| compound | case | theory | remark | result |
|---|---|---|---|---|
| Q³ α-cristobalite SiO₂(101) surface (4.9 SiOH nm⁻²) | band of the O-H stretch of OH bonded to Hf and Si (one mode per cell) at the reacting site after the step O-HfCl2(OH)* + H2O → O-HfCl(OH)2* + HCl (earlier: HfCl4 binds at O-H and loses Cl as HCl, then H2O replaces the grafted group's Cl with OH, releasing HCl), 1.6 nm² cell | PBEsol | not checked against measurements; the product may have lower forms; rough, from few k-points | IR intensity per cell summed over both in-plane directions 160 km/mol |
| aminated monoclinic HfO₂(001) with 3.8 bridging NH₂ and 3.8 bridging OH per nm² | band of the symmetric N-H stretch of weakly hydrogen-bonded NH2 bonded to two Hf (2 modes per cell) at the reacting site after the step N-H* + HfCl4 → N-HfCl3* + HCl, 1.1 nm² cell | PBEsol | not checked against measurements; the product may have lower forms; rough, from few k-points | IR intensity per cell summed over both in-plane directions 300 km/mol |
| Mo(110) (clean) | band of the symmetric Mo-C stretch of CH bonded to two C and two Mo (mixed with the skeletal bend at CH bonded to two C and two Mo; Mo-C stretch of CH bonded to two C and Mo; one mode per cell) at the reacting site before the step C5H5* + H* → CpH (earlier: CpH dissociates at a bond to H), 1.1 nm² cell | r2SCAN+rVV10 | not checked against measurements | IR band intensity per simulation cell (electric field along the surface normal) 0.1 km/mol |
| Al(111) (clean) | band of the torsion of CH3 bonded to N (one mode per cell) at the reacting site after the step SiMe3* → SiMe2* + Me* (earlier: SiMe3(NMe2) dissociates at its bond to NMe2), 1.1 nm² cell | PBEsol | not checked against measurements; the product may have lower forms | IR band intensity per simulation cell (electric field along the surface normal) 0.3 km/mol |
| otherwise H-covered Si(110) | band of the bend of SiH bonded to Ge and two Si (2 modes per cell) beside the reacting site before the step SiH2Cl2(g) → SiH2Cl* + Cl* (at two bonded surface atoms (bare Ge and bare Ge)), 1.3 nm² cell | r2SCAN+rVV10 | not checked against measurements | IR band intensity per simulation cell (electric field along the surface normal) 1.8 km/mol |
| amorphous Al2O3 with 7.2 OH per nm² | band of the Al-O stretch of OH bonded to Al (one mode per cell) at the reacting site after the step O-H* + HfCl4 → O-HfCl3* + HCl, 1.1 nm² cell | rev-vdW-DF2 | not checked against measurements; one small patch, and a learned potential made the glass; other bonds also changed, which the equation doesn't show; the product may have lower forms | IR band intensity per simulation cell (electric field along the surface normal) 6.5 km/mol |
| Rh(111) (clean) | band of the scissor of CH2 bonded to C and Zn (one mode per cell) at the reacting site after the step ZnEt2 → ZnEt* + Et*, 1.0 nm² cell | rev-vdW-DF2 | not checked against measurements; the product may have lower forms | IR band intensity per simulation cell (electric field along the surface normal) 0.3 km/mol |
| β-Si₃N₄(0001) with surface densities of 6.0 nm⁻² for NH₂ and 6.0 nm⁻² for NH | band of the N-H stretch of hydrogen-bonded NH2 bonded to Hf and Si (one mode per cell) at the reacting site after the step N-H* + HfI4 → N-HfI3* + HI, 1.5 nm² cell | rev-vdW-DF2 | not checked against measurements; the product may have lower forms | IR band intensity per simulation cell (electric field along the surface normal) 18 km/mol |
| InAs(110) (bare) | band of the rock of CH3 bonded to N (the lower in wavenumber of 2 such; 3 modes per cell) at the reacting site after the step SiMe3(NMe2) → SiMe3* + NMe2*, 1.6 nm² cell | r2SCAN+rVV10 | not checked against measurements; the product may have lower forms | IR band intensity per simulation cell (electric field along the surface normal) 0.7 km/mol |
| (101̄0) face of AlN whose topmost Al atoms each carry one NH₂ and whose topmost N atoms each carry one H | band of the antisymmetric Hf-N stretch of NH2 bonded to Hf (2 modes per cell) at the reacting site before the step N-H* + N-Hf(NH2)3* → (N)2Hf(NH2)2* + NH3 (earlier: HfCl4 binds at N-H and loses Cl as HCl, then NH3 replaces the grafted group's Cl with NH2, releasing HCl (three times)), 0.9 nm² cell | r2SCAN+rVV10 | not checked against measurements; less sure, as it couples to atoms that were held | IR band intensity per simulation cell (electric field along the surface normal) 9.8 km/mol |
| (2×2)-O/Ru(0001), 0.25 ML in hcp hollow sites | band of the C-H stretch of CH2 bonded to C and two Ru (the higher in wavenumber of 2 such; one mode per cell) at the reacting site after the step ZnEt2 → ZnEt* + Et*, 1.0 nm² cell | rev-vdW-DF2 | not checked against measurements; the product may have lower forms | IR band intensity per simulation cell (electric field along the surface normal) 0.1 km/mol |
| clean Si₀.₂₅Ge₀.₇₅(001)-2×1 | band of the antisymmetric B-H stretch of BH2 bonded to Si (one mode per cell) at the reacting site after the step BH3(g) → BH2* + H* (at the two atoms of one dimer (bare Si and bare Si)), 2.5 nm² cell | r2SCAN+rVV10 | not checked against measurements; the product may have lower forms | IR band intensity per simulation cell (electric field along the surface normal) 0.0 km/mol |
| (110) face of GaAs whose topmost Ga atoms each carry one OH and whose topmost As atoms each carry one H | band of the umbrella of CH3 bonded to Si (3 modes per cell) at the reacting site after the step O-H* + SiMe3(NMe2) → O-SiMe3* + HNMe2, 1.4 nm² cell | rev-vdW-DF2 | not checked against measurements; the product may have lower forms | IR band intensity per simulation cell (electric field along the surface normal) 12 km/mol |
| amorphous InGaZnO4 with 6.9 OH per nm² | band of the rock of CH3 bonded to N (mixed with the umbrella of CH3 bonded to Si; the highest in wavenumber of 4 such; one mode per cell) at the reacting site before the step O-H* + O-SiMe2(NMe2)* → (O)2SiMe2* + HNMe2 (earlier: SiMe2(NMe2)2 binds at O-H and loses NMe2 as HNMe2), 1.2 nm² cell | rev-vdW-DF2 | not checked against measurements; one small patch, and a learned potential made the glass | IR band intensity per simulation cell (electric field along the surface normal) 12 km/mol |
| Ir(111) (clean) | band of the umbrella of CH3 bonded to O (one mode per cell) at the reacting site before the step OMe* + H* → MeOH (earlier: MeOH dissociates at a bond to H), 1.0 nm² cell | rev-vdW-DF2 | not checked against measurements | IR band intensity per simulation cell (electric field along the surface normal) 1.5 km/mol |
| TiN(100) (bare) | band of the antisymmetric Ti-N stretch of N bonded to Mo and five Ti (the lower in wavenumber of 2 such; one mode per cell) at the reacting site after the step MoO2Cl2 → MoO2Cl* + Cl*, 1.2 nm² cell | r2SCAN+rVV10 | not checked against measurements; the product may have lower forms | IR band intensity per simulation cell (electric field along the surface normal) 0.0 km/mol |